When Fe substituting for Al (3-fold site) in NiAl3 (space group Pnma) (1 in 24) is calculated with r²SCAN, the ΔE_sub is 0.68 eV. When Y2Au2Pb (space group P4_2/mnm) is calculated with GGA-PBEsol, the mean atomic volume is 23.2 Å3/atom. When a thin film exposing the (100) face of Ir4Al (≈9-Å-thick layer, film plane {310} in the underlying cubic frame, outermost Ir exchanged for Pt) is calculated with BEEF-vdW, the N(E) within ~0.2 eV of EF is 0.839 states/eV per atom. When the ScBiO3(100) surface (space group Pnma) (film thickness 11.7 Å) is calculated with SevenNet-l3i5 (machine-learned potential), the γ_surf is 0.76 J/m2. We ran MACE-MPA-0 (machine-learned potential) on Li2IrSi3 (space group P6_3/mmc) and found that its bulk modulus B is 90 GPa. We ran sX-LDA on an isolated sheet of Bi3Sb3S4Te5 (space group P1) (2-layer-thick film) (remark: doubtful) and found that its electron affinity is 4.64 eV. We ran LDA on the Ta2NbGe2(100) surface (space group P4/mbm) (film thickness 3.4 Å) and found that its N(E) within ~0.2 eV of EF is 1.103 states/eV per atom. We ran HSE on an isolated sheet of ScInSb6Se8Te4 (remark: doubtful) and found that its VBM depth below vacuum is 5.92 eV. When a neutral Tl vacancy in CsLiTlBi (space group R3m) (32-atom cell, from the pure elements) is calculated with HSE (remark: doubtful: it includes the strain energy of another functional's geometry), the E_f is 0.87 eV. When the half-Heusler ThRhSb(110) surface (film thickness 7.0 Å) is calculated with TASK, the electron affinity is 2.73 eV. We ran AM05 on CoGaSn (space group Ima2) (remark: doubtful: it includes the strain energy of another functional's geometry) and found that its mixing energy relative to CoSn2 and CoGa2 in the I4/mcm structure is 56.97 meV/atom. When the Zr2AuGe2(100) surface (space group P4/mbm) (film thickness 3.4 Å) is calculated with LDA, the electron work function is 4.78 eV. We ran GGA-PBEsol on Ni substituting for Ru in RuCo6 (space group R-3m) (14.3% Ni) and found that its a-axis length is 2.496 angstrom, its length of lattice vector c is 42.26 angstrom, its average distance from the dopant site to its 12 nearest neighbors is 2.505 angstrom and its relative change in mean atomic volume is -0.754 %. When HT-TiPtGe (space group Pnma) is calculated with GGA-PBEsol, the formation enthalpy is -0.86 eV atom⁻¹. We ran LDA on neutral Ga on the Cr site (GaCr) in MgCrGaS4 (space group Imma) (pure-element reservoirs, 28-atom supercell) (remark: doubtful: it includes the strain energy of another functional's geometry) and found that its E_f is 0.16 eV. When the MgLaCuZn(110) surface (space group F-43m) (film thickness 4.9 Å) is calculated with vdW-DF, the electron work function is 2.25 eV. We ran r²SCAN on a thin film exposing the (001) face of MgCu4P2 (slab thickness of about 9 Å, surface indexed in the ordered cell) and found that its electron work function is 4.90 eV. We ran r²SCANh on a neutral Sn vacancy in K2SnHfSe4 (space group P2/m) (32-atom cell) and found that its calculated widest gap in the density of states around EF is 0.893 eV and its calculated occupied-unoccupied gap is 0.893 eV. We ran HSE on Sc2Fe3Si (space group P63/mmc) and found that its magnetic moment per atom is 0.98 μB/atom. When YZrAs (space group I4/mmm) is calculated with MGGAC, the N(E) within ~0.2 eV of EF is 0.852 states/eV per atom. When the (101) surface of LaPd4In2 (space group I4/mmm) (4.4 Å film) is calculated with GGA-PBEsol, the N(E) within ~0.2 eV of EF is 0.604 states/eV per atom. When a neutral H interstitial in Cs2BaSn2Te4 (space group C2/m) (27-atom cell) is calculated with r²SCAN, the maximum atomic displacement in the host lattice is 0.825 angstrom. We ran GGA-PBEsol on B4AsP3 (space group P-43m) and found that its mean atomic volume is 12.0 Å3/atom. We ran r²SCAN+D3(BJ) on monoclinic As2Te3 and found that its a-axis length is 14.62 angstrom, its lattice parameter b is 4.016 angstrom and its length of lattice vector c is 9.997 angstrom. Measurements on it find a = 14.4 Å (300 K, on the paper's own axes). We ran r²SCAN on Al substituting for Zn (site 1 of 3) in CdZnTe2 (space group P1) (1 in 6) (remark: doubtful) and found that its ΔE_sub is 1.19 eV. When the (100) surface of CsCaMnCl6 (space group C2) (10.4 Å film) is calculated with HSE12, the calculated bandgap energy is 2.36 eV. We ran HSE on the Ra2Sn(111) surface (space group Fm-3m) (film thickness 14.7 Å) and found that its calculated bandgap energy is 0.22 eV. We ran MACE-MPA-0 (machine-learned potential) on In4GaAlSb6 (space group C2) and found that its bulk modulus B is 48 GPa. We ran GGA-PBEsol on Nb at the Al position (NbAl) in Ti3AlC (space group R-3m) (substituted fraction x = 1/7) and found that its N(E) within ~0.4 eV of EF is 0.655 states/eV per atom. We ran HSE on a (001) film of MgRuO4 (about 10 Å thick (on the ordered crystal's own axes), with Se for the outermost O) (remark: doubtful) and found that its calculated bandgap energy is 0.41 eV. When SnP2O6F2 (space group P-3) is calculated with LDA, the lowest zone-centre optic mode frequency (negative when imaginary) is 123.6 1/cm. We ran r²SCAN on a neutral Ga-on-Bi antisite in Ga2BiSbO8 (space group Cmmm) (48-atom cell, from the pure elements) (remark: doubtful) and found that its E_f is 0.40 eV.